Relaxed structures from a DFT study of SiH2CH3 adsorbed on Si-terminated PtSi(011) (axes b < a < c) precovered with 7.6 F per nm²

They can include metastable forms and reference structures, such as a clean host or a free molecule. Learned potentials proposed many of the starting structures, and made any amorphous part.

A slab (F12Pt48Si48), relaxed in rev-vdW-DF2 with the first 48 atoms held:
108
Lattice="13.2958 0 0 -5.9615 11.8844 0 0 0 25" pbc="T T F"
Si 6.135 1.099 6
Si 12.101 1.52 6
Si 1.321 4.07 6
Si 7.286 4.491 6
Si -3.494 7.041 6
Si 2.472 7.462 6
Si 4.988 10.012 6
Si -2.342 10.433 6
Pt 3.877 0.831 6.859
Pt 8.06 2.352 6.859
Pt -0.938 3.802 6.859
Pt 3.245 5.323 6.859
Pt 7.544 6.773 6.859
Pt -1.569 8.294 6.859
Pt 2.729 9.744 6.859
Pt 6.912 11.265 6.859
Pt 10.164 0.376 7.21
Pt 1.167 1.826 7.21
Pt 5.35 3.347 7.21
Pt 9.648 4.797 7.21
Pt 0.535 6.318 7.21
Pt 4.834 7.768 7.21
Pt -4.279 9.289 7.21
Pt 0.019 10.739 7.21
Si 7.906 0.108 8.069
Si 10.422 2.658 8.069
Si 3.091 3.079 8.069
Si 5.607 5.629 8.069
Si -1.723 6.051 8.069
Si 0.793 8.601 8.069
Si 6.758 9.022 8.069
Si -4.021 11.572 8.069
Si 4.608 0.151 9.099
Si 7.124 2.701 9.099
Si -0.206 3.122 9.099
Si 2.31 5.672 9.099
Si 8.275 6.093 9.099
Si -2.505 8.643 9.099
Si 3.461 9.065 9.099
Si 5.977 11.615 9.099
Pt 0.567 0.984 9.958
Pt 4.866 2.433 9.958
Pt 9.049 3.955 9.958
Pt 0.051 5.405 9.958
Pt 4.234 6.926 9.958
Pt 8.533 8.376 9.958
Pt -0.58 9.897 9.958
Pt 3.719 11.347 9.958
Pt 6.943 0.473 10.24
Pt 2.128 3.429 10.212
Pt -2.682 6.389 10.24
Pt 5.788 9.368 10.221
Pt 11.208 1.971 10.331
Pt 6.362 4.953 10.309
Pt 1.561 7.927 10.347
Pt -3.285 10.89 10.367
Si 8.95 1.628 11.07
Si -1.935 4.266 11.131
Si 4.103 4.618 11.076
Si 6.544 7.258 11.117
Si -0.695 7.574 11.064
Si 1.722 10.239 11.144
Si 7.735 10.608 11.094
Si 2.802 1.317 11.159
Si 0.682 4.619 12.224
Si 9.181 7.49 12.189
Si 4.385 10.514 12.196
Si 5.455 1.603 12.288
Si 7.917 4.174 12.288
Si 3.128 7.165 12.285
Si -1.694 10.143 12.256
Si -0.398 1.202 12.495
Pt 9.926 5.267 12.869
Pt 5.128 8.257 12.872
Pt 0.306 11.244 12.886
Pt 1.531 2.507 12.954
Pt 10.462 0.93 13.111
Pt 7.794 1.926 13.062
Pt 5.601 3.911 13.094
Pt 3.002 4.924 13.148
Pt 0.814 6.874 13.145
Pt -1.817 7.894 13.062
Pt -4.062 9.778 13.084
Pt 6.612 10.838 13.072
Pt 7.228 6.38 13.238
Pt 3.518 0.433 13.256
Pt -1.239 3.431 13.261
Pt 2.445 9.384 13.261
Si 3.667 2.712 14.134
Si 9.762 3.105 14.06
Si 4.971 6.136 14.105
Si 0.146 9.084 14.072
Si -0.454 5.362 14.545
Si 7.979 8.3 14.511
Si 3.238 11.325 14.518
Si -3.718 11.264 14.958
F -1.599 6.075 15.426
F 8.08 0.132 15.452
F 6.879 9.008 15.454
F 0.987 0.089 15.645
F 9.399 3.272 15.613
F 9.007 7.689 15.584
F -0.218 9.255 15.622
F 4.25 10.696 15.596
F 3.829 2.698 15.729
F 0.535 4.773 15.665
F 4.627 6.319 15.659
F -2.976 10.546 16.171

A slab (F12Pt48Si48), relaxed in rev-vdW-DF2 with the first 48 atoms held:
108
Lattice="13.2958 0 0 -5.9615 11.8844 0 0 0 25" pbc="T T F"
Si 6.135 1.099 6
Si 12.101 1.52 6
Si 1.321 4.07 6
Si 7.286 4.491 6
Si -3.494 7.041 6
Si 2.472 7.462 6
Si 4.988 10.012 6
Si -2.342 10.433 6
Pt 3.877 0.831 6.859
Pt 8.06 2.352 6.859
Pt -0.938 3.802 6.859
Pt 3.245 5.323 6.859
Pt 7.544 6.773 6.859
Pt -1.569 8.294 6.859
Pt 2.729 9.744 6.859
Pt 6.912 11.265 6.859
Pt 10.164 0.376 7.21
Pt 1.167 1.826 7.21
Pt 5.35 3.347 7.21
Pt 9.648 4.797 7.21
Pt 0.535 6.318 7.21
Pt 4.834 7.768 7.21
Pt -4.279 9.289 7.21
Pt 0.019 10.739 7.21
Si 7.906 0.108 8.069
Si 10.422 2.658 8.069
Si 3.091 3.079 8.069
Si 5.607 5.629 8.069
Si -1.723 6.051 8.069
Si 0.793 8.601 8.069
Si 6.758 9.022 8.069
Si -4.021 11.572 8.069
Si 4.608 0.151 9.099
Si 7.124 2.701 9.099
Si -0.206 3.122 9.099
Si 2.31 5.672 9.099
Si 8.275 6.093 9.099
Si -2.505 8.643 9.099
Si 3.461 9.065 9.099
Si 5.977 11.615 9.099
Pt 0.567 0.984 9.958
Pt 4.866 2.433 9.958
Pt 9.049 3.955 9.958
Pt 0.051 5.405 9.958
Pt 4.234 6.926 9.958
Pt 8.533 8.376 9.958
Pt -0.58 9.897 9.958
Pt 3.719 11.347 9.958
Pt 6.942 0.461 10.236
Pt 2.127 3.433 10.236
Pt -2.687 6.404 10.236
Pt 5.795 9.375 10.236
Pt 11.187 1.985 10.351
Pt 6.372 4.956 10.351
Pt 1.558 7.927 10.351
Pt -3.256 10.899 10.351
Si 2.87 1.323 11.146
Si 8.928 1.635 11.072
Si -1.944 4.294 11.145
Si 4.113 4.606 11.072
Si 6.537 7.266 11.145
Si -0.701 7.577 11.072
Si 1.723 10.237 11.145
Si 7.781 10.548 11.072
Si 5.498 1.618 12.213
Si 0.684 4.589 12.213
Si 9.166 7.56 12.213
Si 4.351 10.531 12.213
Si -0.546 1.245 12.3
Si 7.935 4.216 12.3
Si 3.121 7.187 12.301
Si -1.693 10.159 12.301
Pt 1.451 2.352 12.888
Pt 9.933 5.323 12.888
Pt 5.118 8.294 12.888
Pt 0.304 11.266 12.888
Pt 10.428 0.93 13.134
Pt 7.806 1.962 13.076
Pt 5.614 3.901 13.134
Pt 2.991 4.934 13.077
Pt 0.799 6.872 13.134
Pt -1.823 7.905 13.077
Pt -4.014 9.843 13.134
Pt 6.659 10.876 13.076
Pt 3.569 0.481 13.276
Pt -1.246 3.452 13.276
Pt 7.236 6.423 13.277
Pt 2.421 9.394 13.276
Si 1.282 0.174 14.081
Si 9.763 3.145 14.081
Si 4.949 6.117 14.081
Si 0.135 9.088 14.081
Si 4.374 2.403 14.551
Si -0.442 5.374 14.551
Si 8.04 8.345 14.551
Si 3.225 11.317 14.55
F 8.07 0.124 15.48
F 3.257 3.094 15.479
F -1.56 6.066 15.479
F 6.923 9.037 15.479
F 0.901 0.36 15.627
F 5.4 1.784 15.619
F 9.381 3.331 15.626
F 0.584 4.757 15.621
F 4.568 6.302 15.627
F 9.066 7.727 15.621
F -0.247 9.274 15.627
F 4.251 10.697 15.619

A slab (F12Pt48Si48), relaxed in rev-vdW-DF2 with the first 48 atoms held:
108
Lattice="13.2958 0 0 -5.9615 11.8844 0 0 0 25" pbc="T T F"
Si 6.135 1.099 6
Si 12.101 1.52 6
Si 1.321 4.07 6
Si 7.286 4.491 6
Si -3.494 7.041 6
Si 2.472 7.462 6
Si 4.988 10.012 6
Si -2.342 10.433 6
Pt 3.877 0.831 6.859
Pt 8.06 2.352 6.859
Pt -0.938 3.802 6.859
Pt 3.245 5.323 6.859
Pt 7.544 6.773 6.859
Pt -1.569 8.294 6.859
Pt 2.729 9.744 6.859
Pt 6.912 11.265 6.859
Pt 10.164 0.376 7.21
Pt 1.167 1.826 7.21
Pt 5.35 3.347 7.21
Pt 9.648 4.797 7.21
Pt 0.535 6.318 7.21
Pt 4.834 7.768 7.21
Pt -4.279 9.289 7.21
Pt 0.019 10.739 7.21
Si 7.906 0.108 8.069
Si 10.422 2.658 8.069
Si 3.091 3.079 8.069
Si 5.607 5.629 8.069
Si -1.723 6.051 8.069
Si 0.793 8.601 8.069
Si 6.758 9.022 8.069
Si -4.021 11.572 8.069
Si 4.608 0.151 9.099
Si 7.124 2.701 9.099
Si -0.206 3.122 9.099
Si 2.31 5.672 9.099
Si 8.275 6.093 9.099
Si -2.505 8.643 9.099
Si 3.461 9.065 9.099
Si 5.977 11.615 9.099
Pt 0.567 0.984 9.958
Pt 4.866 2.433 9.958
Pt 9.049 3.955 9.958
Pt 0.051 5.405 9.958
Pt 4.234 6.926 9.958
Pt 8.533 8.376 9.958
Pt -0.58 9.897 9.958
Pt 3.719 11.347 9.958
Pt 6.938 0.458 10.245
Pt 6.377 4.935 10.227
Pt -2.682 6.409 10.2
Pt 1.527 7.879 10.223
Pt 5.78 9.367 10.238
Pt 11.191 1.965 10.342
Pt 2.129 3.45 10.311
Pt -3.269 10.863 10.257
Si 6.51 7.223 11.048
Si 2.824 1.293 11.087
Si 8.931 1.686 11.089
Si -1.993 4.272 11.135
Si 4.133 4.627 11.105
Si -0.71 7.572 11.071
Si 1.702 10.21 11.084
Si 7.789 10.572 11.104
Si 5.561 1.561 12.249
Si 3.163 7.039 12.19
Si -0.438 1.133 12.323
Si 0.706 4.459 12.318
Si 9.214 7.643 12.331
Si -1.574 10.122 12.301
Si 4.267 10.499 12.319
Si 8.137 4.165 12.398
Pt 5.676 3.879 12.854
Pt 10.073 5.47 12.925
Pt 0.81 6.768 13.014
Pt 5.138 8.199 13.031
Pt 2.421 9.143 13.031
Pt 6.513 10.74 13.041
Pt 3.657 0.401 13.086
Pt 10.379 0.911 13.095
Pt 7.754 1.931 13.061
Pt 1.576 2.269 13.15
Pt 7.279 6.382 13.059
Pt -4.003 9.978 13.089
Pt 0.511 11.242 13.082
Pt -1.247 3.317 13.192
Pt 3.019 4.847 13.228
Pt -1.769 7.875 13.16
Si 7.38 8.669 14.009
Si 3.874 2.734 14.063
Si -1.096 5.608 14.083
Si 0.223 9.011 14.052
Si 1.604 0.123 14.543
Si 4.426 6.415 14.49
Si 2.515 11.882 14.472
Si 10.714 2.422 14.948
F 0.194 0.118 15.342
F 3.133 10.631 15.307
F 5.556 5.744 15.424
F 9.551 3.343 15.535
F 4.242 2.531 15.605
F 3.426 7.04 15.581
F 7.552 8.506 15.595
F 0.053 9.091 15.642
F -0.929 5.572 15.678
F 2.574 0.157 15.834
F 8.107 0.917 15.758
F 11.339 1.731 16.234

A slab (F12Pt48Si48), relaxed in rev-vdW-DF2 with the first 48 atoms held:
108
Lattice="13.2958 0 0 -5.9615 11.8844 0 0 0 25" pbc="T T F"
Si 6.135 1.099 6
Si 12.101 1.52 6
Si 1.321 4.07 6
Si 7.286 4.491 6
Si -3.494 7.041 6
Si 2.472 7.462 6
Si 4.988 10.012 6
Si -2.342 10.433 6
Pt 3.877 0.831 6.859
Pt 8.06 2.352 6.859
Pt -0.938 3.802 6.859
Pt 3.245 5.323 6.859
Pt 7.544 6.773 6.859
Pt -1.569 8.294 6.859
Pt 2.729 9.744 6.859
Pt 6.912 11.265 6.859
Pt 10.164 0.376 7.21
Pt 1.167 1.826 7.21
Pt 5.35 3.347 7.21
Pt 9.648 4.797 7.21
Pt 0.535 6.318 7.21
Pt 4.834 7.768 7.21
Pt -4.279 9.289 7.21
Pt 0.019 10.739 7.21
Si 7.906 0.108 8.069
Si 10.422 2.658 8.069
Si 3.091 3.079 8.069
Si 5.607 5.629 8.069
Si -1.723 6.051 8.069
Si 0.793 8.601 8.069
Si 6.758 9.022 8.069
Si -4.021 11.572 8.069
Si 4.608 0.151 9.099
Si 7.124 2.701 9.099
Si -0.206 3.122 9.099
Si 2.31 5.672 9.099
Si 8.275 6.093 9.099
Si -2.505 8.643 9.099
Si 3.461 9.065 9.099
Si 5.977 11.615 9.099
Pt 0.567 0.984 9.958
Pt 4.866 2.433 9.958
Pt 9.049 3.955 9.958
Pt 0.051 5.405 9.958
Pt 4.234 6.926 9.958
Pt 8.533 8.376 9.958
Pt -0.58 9.897 9.958
Pt 3.719 11.347 9.958
Pt 6.38 4.931 10.217
Pt -2.666 6.421 10.23
Pt 1.534 7.901 10.246
Pt 5.779 9.353 10.247
Pt 6.936 0.462 10.268
Pt 11.186 1.968 10.308
Pt 2.139 3.452 10.32
Pt -3.275 10.86 10.258
Si 2.83 1.292 11.082
Si 8.921 1.706 11.103
Si -1.989 4.269 11.144
Si 4.146 4.638 11.113
Si 6.519 7.211 11.059
Si -0.705 7.597 11.121
Si 1.678 10.199 11.06
Si 7.789 10.563 11.103
Si 3.161 7.079 12.193
Si -1.635 10.086 12.219
Si -0.391 1.134 12.315
Si 5.578 1.575 12.258
Si 0.734 4.441 12.32
Si 9.237 7.614 12.339
Si 4.377 10.46 12.264
Si 8.166 4.121 12.443
Pt 5.72 3.876 12.855
Pt 0.823 6.744 12.872
Pt 10.466 0.903 12.99
Pt 10.093 5.449 12.962
Pt 3.664 0.406 13.084
Pt 7.778 1.847 13.131
Pt 7.294 6.364 13.066
Pt 5.137 8.193 13.058
Pt 2.45 9.311 13.06
Pt -3.985 9.95 13.087
Pt 6.575 10.732 13.075
Pt 0.365 11.201 13.075
Pt 1.598 2.265 13.156
Pt -1.223 3.331 13.202
Pt 3.045 4.851 13.229
Pt -1.747 7.89 13.249
Si 7.405 8.636 14.026
Si 2.608 11.6 14.028
Si 3.898 2.74 14.06
Si -1.043 5.654 14.092
Si 1.626 0.113 14.546
Si 4.424 6.409 14.508
Si -0.331 9.407 14.519
Si 10.757 2.321 14.918
F 0.218 0.082 15.349
F 0.837 8.729 15.405
F 9.486 3.068 15.543
F 5.539 5.744 15.462
F 4.287 2.531 15.598
F 3.403 7.046 15.573
F 7.599 8.467 15.609
F 2.846 11.408 15.605
F -0.789 5.557 15.674
F -1.3 9.999 15.651
F 2.591 0.205 15.834
F 11.42 1.632 16.187

A slab (CF12H5Pt48Si49), relaxed in rev-vdW-DF2 with the first 48 atoms held:
115
Lattice="13.2958 0 0 -5.9615 11.8844 0 0 0 25" pbc="T T F"
Si 6.135 1.099 6
Si 12.101 1.52 6
Si 1.321 4.07 6
Si 7.286 4.491 6
Si -3.494 7.041 6
Si 2.472 7.462 6
Si 4.988 10.012 6
Si -2.342 10.433 6
Pt 3.877 0.831 6.859
Pt 8.06 2.352 6.859
Pt -0.938 3.802 6.859
Pt 3.245 5.323 6.859
Pt 7.544 6.773 6.859
Pt -1.569 8.294 6.859
Pt 2.729 9.744 6.859
Pt 6.912 11.265 6.859
Pt 10.164 0.376 7.21
Pt 1.167 1.826 7.21
Pt 5.35 3.347 7.21
Pt 9.648 4.797 7.21
Pt 0.535 6.318 7.21
Pt 4.834 7.768 7.21
Pt -4.279 9.289 7.21
Pt 0.019 10.739 7.21
Si 7.906 0.108 8.069
Si 10.422 2.658 8.069
Si 3.091 3.079 8.069
Si 5.607 5.629 8.069
Si -1.723 6.051 8.069
Si 0.793 8.601 8.069
Si 6.758 9.022 8.069
Si -4.021 11.572 8.069
Si 4.608 0.151 9.099
Si 7.124 2.701 9.099
Si -0.206 3.122 9.099
Si 2.31 5.672 9.099
Si 8.275 6.093 9.099
Si -2.505 8.643 9.099
Si 3.461 9.065 9.099
Si 5.977 11.615 9.099
Pt 0.567 0.984 9.958
Pt 4.866 2.433 9.958
Pt 9.049 3.955 9.958
Pt 0.051 5.405 9.958
Pt 4.234 6.926 9.958
Pt 8.533 8.376 9.958
Pt -0.58 9.897 9.958
Pt 3.719 11.347 9.958
Pt 11.188 1.936 10.209
Pt 1.521 7.88 10.194
Pt 5.81 9.378 10.232
Pt -3.285 10.847 10.197
Pt 6.928 0.441 10.278
Pt 2.12 3.424 10.262
Pt 6.338 4.926 10.292
Pt -2.686 6.407 10.276
Si 2.798 1.258 11.001
Si 8.943 1.642 11.012
Si -1.946 4.238 11.013
Si 1.636 10.149 11.033
Si 4.049 4.763 11.101
Si 6.5 7.22 11.089
Si 7.748 10.646 11.099
Si -0.768 7.71 11.209
Si 5.512 1.465 12.221
Si 7.993 4.111 12.203
Si 0.668 4.486 12.217
Si 4.35 10.488 12.218
Si 9.171 7.458 12.3
Pt 5.109 8.272 12.849
Pt 5.589 3.776 12.928
Pt 0.905 6.793 12.925
Pt 3.57 0.304 13.027
Pt 1.437 2.244 13.029
Pt 10.006 5.264 12.984
Pt -4.037 9.754 13.008
Pt 10.478 0.859 13.066
Pt 7.815 1.803 13.081
Pt -1.251 3.306 13.107
Pt 2.889 4.791 13.126
Pt 2.465 9.221 13.052
Pt 0.333 11.138 13.063
Pt 7.195 6.269 13.193
Pt 6.602 10.83 13.22
Pt -1.921 7.719 13.634
Si 3.309 7.021 13.822
Si 3.675 2.64 13.949
Si 9.745 3.051 13.999
Si 7.217 8.56 14.012
Si -1.783 10.115 14.031
Si 2.551 11.522 14.027
Si 12.613 1.249 14.122
Si -0.945 5.584 14.056
Si 0.321 8.802 14.131
Si -4.539 11.855 14.109
Si 6.29 4.899 14.934
F 3.227 7.084 15.429
F 3.841 2.474 15.535
F 9.701 3.035 15.597
F -0.569 5.249 15.585
F 7.234 8.624 15.616
F -1.795 10.444 15.616
F 2.789 11.321 15.595
F 12.503 1.307 15.725
F 0.607 8.842 15.709
F -4.385 11.788 15.704
F 7.201 3.955 15.848
F 5.185 5.41 15.957
Si -2.667 7.603 16.033
H 8.858 5.843 16.068
H -3.597 8.752 16.182
H 10.395 5.181 16.681
C 9.758 6.072 16.651
H -1.426 7.837 16.818
H 9.44 6.299 17.683

A slab (CF12H5Pt48Si49), relaxed in rev-vdW-DF2 with the first 48 atoms held:
115
Lattice="13.2958 0 0 -5.9615 11.8844 0 0 0 25" pbc="T T F"
Si 6.135 1.099 6
Si 12.101 1.52 6
Si 1.321 4.07 6
Si 7.286 4.491 6
Si -3.494 7.041 6
Si 2.472 7.462 6
Si 4.988 10.012 6
Si -2.342 10.433 6
Pt 3.877 0.831 6.859
Pt 8.06 2.352 6.859
Pt -0.938 3.802 6.859
Pt 3.245 5.323 6.859
Pt 7.544 6.773 6.859
Pt -1.569 8.294 6.859
Pt 2.729 9.744 6.859
Pt 6.912 11.265 6.859
Pt 10.164 0.376 7.21
Pt 1.167 1.826 7.21
Pt 5.35 3.347 7.21
Pt 9.648 4.797 7.21
Pt 0.535 6.318 7.21
Pt 4.834 7.768 7.21
Pt -4.279 9.289 7.21
Pt 0.019 10.739 7.21
Si 7.906 0.108 8.069
Si 10.422 2.658 8.069
Si 3.091 3.079 8.069
Si 5.607 5.629 8.069
Si -1.723 6.051 8.069
Si 0.793 8.601 8.069
Si 6.758 9.022 8.069
Si -4.021 11.572 8.069
Si 4.608 0.151 9.099
Si 7.124 2.701 9.099
Si -0.206 3.122 9.099
Si 2.31 5.672 9.099
Si 8.275 6.093 9.099
Si -2.505 8.643 9.099
Si 3.461 9.065 9.099
Si 5.977 11.615 9.099
Pt 0.567 0.984 9.958
Pt 4.866 2.433 9.958
Pt 9.049 3.955 9.958
Pt 0.051 5.405 9.958
Pt 4.234 6.926 9.958
Pt 8.533 8.376 9.958
Pt -0.58 9.897 9.958
Pt 3.719 11.347 9.958
Pt 6.917 0.425 10.241
Pt 2.14 3.435 10.239
Pt -2.681 6.418 10.226
Pt 1.509 7.882 10.193
Pt 5.801 9.367 10.231
Pt -3.26 10.845 10.198
Pt 11.161 1.969 10.302
Pt 6.37 4.926 10.295
Si 2.867 1.257 11.003
Si 1.623 10.146 11.049
Si 8.884 1.685 11.055
Si -1.998 4.287 11.124
Si 4.069 4.778 11.113
Si 6.466 7.214 11.111
Si 7.813 10.533 11.05
Si -0.781 7.709 11.231
Si -0.523 1.139 12.201
Si 5.498 1.454 12.237
Si 0.638 4.495 12.242
Si 4.332 10.428 12.223
Si 8.141 4.089 12.337
Si 9.167 7.527 12.355
Pt 1.505 2.257 12.916
Pt 5.607 3.782 12.907
Pt 0.873 6.786 12.946
Pt 5.113 8.26 12.903
Pt 10.405 0.843 12.953
Pt 10.046 5.401 12.953
Pt 0.296 11.13 13.043
Pt 3.55 0.321 13.095
Pt 7.717 1.831 13.064
Pt 2.882 4.761 13.117
Pt 2.431 9.203 13.065
Pt 6.643 10.746 13.078
Pt -1.271 3.31 13.184
Pt 7.198 6.26 13.179
Pt -4.006 9.789 13.156
Pt -1.899 7.785 13.692
Si 3.312 6.982 13.794
Si 1.222 0.109 14.014
Si 3.725 2.657 13.97
Si 2.522 11.566 13.966
Si -1.014 5.574 14.096
Si 7.218 8.533 14.073
Si -1.773 10.163 14.135
Si 0.316 8.8 14.182
Si 10.939 2.104 14.923
Si 6.348 4.859 14.916
F 3.227 7.025 15.404
F 2.726 11.39 15.547
F 1.104 0.224 15.604
F 3.899 2.494 15.556
F -0.596 5.33 15.636
F 7.288 8.53 15.678
F -1.752 10.518 15.713
F 9.748 2.726 15.778
F 7.27 3.893 15.793
F 0.642 8.86 15.751
F 11.793 1.288 15.993
F 5.27 5.38 15.963
H 8.76 6.018 15.998
Si -2.649 7.63 16.083
H -3.519 8.816 16.3
H 10.237 5.174 16.526
C 9.677 6.114 16.591
H -1.401 7.762 16.882
H 9.382 6.266 17.643

A slab (CF12H5Pt48Si49), relaxed in rev-vdW-DF2 with the first 48 atoms held:
115
Lattice="13.2958 0 0 -5.9615 11.8844 0 0 0 25" pbc="T T F"
Si 6.135 1.099 6
Si 12.101 1.52 6
Si 1.321 4.07 6
Si 7.286 4.491 6
Si -3.494 7.041 6
Si 2.472 7.462 6
Si 4.988 10.012 6
Si -2.342 10.433 6
Pt 3.877 0.831 6.859
Pt 8.06 2.352 6.859
Pt -0.938 3.802 6.859
Pt 3.245 5.323 6.859
Pt 7.544 6.773 6.859
Pt -1.569 8.294 6.859
Pt 2.729 9.744 6.859
Pt 6.912 11.265 6.859
Pt 10.164 0.376 7.21
Pt 1.167 1.826 7.21
Pt 5.35 3.347 7.21
Pt 9.648 4.797 7.21
Pt 0.535 6.318 7.21
Pt 4.834 7.768 7.21
Pt -4.279 9.289 7.21
Pt 0.019 10.739 7.21
Si 7.906 0.108 8.069
Si 10.422 2.658 8.069
Si 3.091 3.079 8.069
Si 5.607 5.629 8.069
Si -1.723 6.051 8.069
Si 0.793 8.601 8.069
Si 6.758 9.022 8.069
Si -4.021 11.572 8.069
Si 4.608 0.151 9.099
Si 7.124 2.701 9.099
Si -0.206 3.122 9.099
Si 2.31 5.672 9.099
Si 8.275 6.093 9.099
Si -2.505 8.643 9.099
Si 3.461 9.065 9.099
Si 5.977 11.615 9.099
Pt 0.567 0.984 9.958
Pt 4.866 2.433 9.958
Pt 9.049 3.955 9.958
Pt 0.051 5.405 9.958
Pt 4.234 6.926 9.958
Pt 8.533 8.376 9.958
Pt -0.58 9.897 9.958
Pt 3.719 11.347 9.958
Pt 6.917 0.468 10.205
Pt 11.168 1.938 10.234
Pt 6.353 4.931 10.243
Pt 5.798 9.364 10.25
Pt 2.164 3.426 10.35
Pt -2.694 6.419 10.275
Pt 1.519 7.887 10.256
Pt -3.264 10.876 10.253
Si 8.895 1.637 11.031
Si -1.934 4.25 11.03
Si 1.674 10.218 11.032
Si 3.028 1.297 11.115
Si 6.495 7.211 11.068
Si 7.799 10.576 11.096
Si 4.158 4.567 11.189
Si -0.731 7.601 11.167
Si 7.998 4.116 12.236
Si 3.17 7.015 12.202
Si 4.33 10.447 12.232
Si -0.424 1.117 12.317
Si 0.755 4.498 12.251
Si 9.259 7.552 12.316
Si -1.595 10.026 12.31
Pt 5.728 3.714 12.818
Pt 10.463 0.922 12.948
Pt 10.021 5.28 12.996
Pt 0.839 6.822 13.001
Pt -4.031 9.896 13.024
Pt 3.729 0.316 13.091
Pt 1.597 2.214 13.086
Pt -1.227 3.316 13.085
Pt 7.32 6.38 13.08
Pt 5.121 8.17 13.056
Pt 2.398 9.244 13.059
Pt 6.521 10.728 13.051
Pt 0.389 11.236 13.11
Pt 7.819 1.843 13.155
Pt 3.062 4.834 13.318
Pt -1.832 7.81 13.466
Si 5.503 1.63 13.925
Si 9.792 3.042 14.024
Si 7.342 8.672 14.023
Si 2.671 11.549 14.009
Si -1.012 5.601 14.053
Si 0.206 9.008 14.162
Si 1.652 0.091 14.447
Si 4.449 6.36 14.543
Si 2.332 3.419 15.065
F 0.275 0.166 15.311
F 5.688 5.744 15.386
F 5.572 1.555 15.528
F 9.578 3.14 15.61
F -0.882 5.346 15.629
F 7.448 8.606 15.624
F 2.913 11.377 15.581
F 2.659 0.031 15.718
H 8.646 6.382 15.731
F 3.556 7.024 15.703
F 0.333 9.249 15.741
Si -2.606 7.89 15.867
F 1.095 3.748 16.012
F 3.382 2.795 16.079
H -3.183 9.251 16.055
C 9.494 6.548 16.408
H 10.024 5.596 16.542
H -1.383 7.777 16.705
H 9.08 6.854 17.383

A slab (CF12H5Pt48Si49), relaxed in rev-vdW-DF2 with the first 48 atoms held:
115
Lattice="13.2958 0 0 -5.9615 11.8844 0 0 0 25" pbc="T T F"
Si 6.135 1.099 6
Si 12.101 1.52 6
Si 1.321 4.07 6
Si 7.286 4.491 6
Si -3.494 7.041 6
Si 2.472 7.462 6
Si 4.988 10.012 6
Si -2.342 10.433 6
Pt 3.877 0.831 6.859
Pt 8.06 2.352 6.859
Pt -0.938 3.802 6.859
Pt 3.245 5.323 6.859
Pt 7.544 6.773 6.859
Pt -1.569 8.294 6.859
Pt 2.729 9.744 6.859
Pt 6.912 11.265 6.859
Pt 10.164 0.376 7.21
Pt 1.167 1.826 7.21
Pt 5.35 3.347 7.21
Pt 9.648 4.797 7.21
Pt 0.535 6.318 7.21
Pt 4.834 7.768 7.21
Pt -4.279 9.289 7.21
Pt 0.019 10.739 7.21
Si 7.906 0.108 8.069
Si 10.422 2.658 8.069
Si 3.091 3.079 8.069
Si 5.607 5.629 8.069
Si -1.723 6.051 8.069
Si 0.793 8.601 8.069
Si 6.758 9.022 8.069
Si -4.021 11.572 8.069
Si 4.608 0.151 9.099
Si 7.124 2.701 9.099
Si -0.206 3.122 9.099
Si 2.31 5.672 9.099
Si 8.275 6.093 9.099
Si -2.505 8.643 9.099
Si 3.461 9.065 9.099
Si 5.977 11.615 9.099
Pt 0.567 0.984 9.958
Pt 4.866 2.433 9.958
Pt 9.049 3.955 9.958
Pt 0.051 5.405 9.958
Pt 4.234 6.926 9.958
Pt 8.533 8.376 9.958
Pt -0.58 9.897 9.958
Pt 3.719 11.347 9.958
Pt 6.939 0.459 10.238
Pt 2.126 3.427 10.197
Pt 6.378 4.944 10.232
Pt -2.684 6.405 10.205
Pt 1.546 7.882 10.206
Pt 11.196 1.954 10.349
Pt 5.77 9.358 10.292
Pt -3.273 10.887 10.301
Si -0.694 7.577 11.049
Si 8.929 1.697 11.079
Si -2.014 4.262 11.122
Si 4.125 4.619 11.091
Si 6.5 7.223 11.059
Si 1.714 10.211 11.067
Si 7.749 10.615 11.095
Si 2.805 1.3 11.165
Si 5.488 1.55 12.289
Si 0.667 4.505 12.292
Si 3.324 7.014 12.347
Si 9.216 7.532 12.283
Si -1.547 10.121 12.265
Si 4.332 10.494 12.319
Si -0.405 1.13 12.368
Si 8.101 4.137 12.424
Pt 5.622 3.858 12.854
Pt 10.064 5.412 12.947
Pt 7.726 1.897 13.034
Pt 1.541 2.385 12.971
Pt 0.831 6.795 12.991
Pt 2.445 9.142 12.993
Pt -3.948 9.835 12.971
Pt 10.389 0.893 13.074
Pt 2.938 4.832 13.091
Pt 7.263 6.366 13.056
Pt -1.76 7.846 13.132
Pt 6.597 10.781 13.106
Pt 0.498 11.228 13.067
Pt 3.605 0.38 13.224
Pt -1.263 3.319 13.18
Pt 5.177 8.304 13.154
Si 7.459 8.648 13.994
Si 0.244 8.998 14.018
Si 3.762 2.737 14.086
Si -1.083 5.602 14.069
Si 2.528 11.86 14.435
Si -3.56 11.145 14.944
Si 10.866 2.299 14.969
Si 4.659 7.602 15.335
F 3.135 10.621 15.3
F 3.128 7.212 15.599
F 7.757 8.462 15.566
F 0.09 9.055 15.612
F 8.084 0.879 15.732
F 9.738 3.142 15.717
F -0.881 5.573 15.663
F 5.473 6.275 15.738
F -4.805 11.798 15.702
F 11.628 1.533 16.141
F -2.757 10.387 16.096
Si 3.981 2.909 16.443
F 5.016 8.692 16.434
H 6.262 3.883 16.468
H 6.329 2.112 16.686
H 3.2 4.135 16.791
C 5.777 3.023 16.95
H 3.29 1.708 17.007
H 5.836 3.161 18.04
